Computed values

- Sn2CuPdLa in P21/m, (010) surface, slab thickness = 11.1 Å: DFT-PBEsol surface energy per unit area 1.1 J m-2
- Cu5Ni2Co in R3m, (11-20) surface, slab thickness = 3.7 Å: DFT-r2SCAN surface energy per unit area 2.1 J m-2
- ordered Cd0.5Hg0.5O in R-3m, (11-20) surface, slab thickness = 7.0 Å: DFT-PBEsol surface energy per unit area 0.5 J m-2
- Ca6GaAl in I4/mmm, (100) surface, 7.9 Å film: DFT-r2SCAN surface energy per unit area 0.6 J m-2
- Co3Ir in P-6m2, (11-20) surface, slab thickness = 6.4 Å: DFT-PBEsol surface energy per unit area 2.9 J m-2
- Ni4S in P-421c, (001) surface, slab thickness = 10.0 Å: PET-OMat-S (machine-learned potential) surface energy per unit area 1.7 J m-2
- V3Ru4Zn in R-3m, (11-20) surface, 8.4 Å film: WC (remark: doubtful: it includes the strain energy of another functional's geometry) surface energy per unit area 2.9 J m-2
- AgGa2AsSe2 in I-4m2, (100) surface, 4.0 Å film: r2SCAN+D4 surface energy per unit area 0.5 J m-2
- VPd5 in Cmmm, (100) surface, 7.7 Å film: optPBE-vdW (remark: doubtful: it includes the strain energy of another functional's geometry) surface energy per unit area 1.8 J m-2
- SnSe3 in P21/m, (100) surface, slab thickness = 5.6 Å: DFT-PBEsol surface energy per unit area 0.1 J m-2
- AlZnPdTi in F-43m, (110) surface, slab thickness = 8.7 Å: DFT-r2SCAN surface energy per unit area 1.4 J m-2
- ordered MgSe0.5Te0.5 in P3m1, (11-20) surface, slab thickness = 6.6 Å: DFT-PBEsol surface energy per unit area 0.4 J m-2
- Cu2Pt3 in P4/m, (110) surface, slab thickness = 4.3 Å: DFT-r2SCAN surface energy per unit area 2.1 J m-2
- Cs2HOCl in P21/m, (010) surface, slab thickness = 9.3 Å: HISS (remark: doubtful: it includes the strain energy of another functional's geometry) surface energy per unit area 0.2 J m-2
- Co7Ti2 in Fmmm, (001) surface, slab thickness = 11.6 Å: DFT-PBEsol surface energy per unit area 2.7 J m-2
- CaAuZn3 in I4mm, (100) surface, 6.1 Å film: WC (remark: doubtful: it includes the strain energy of another functional's geometry) surface energy per unit area 1.2 J m-2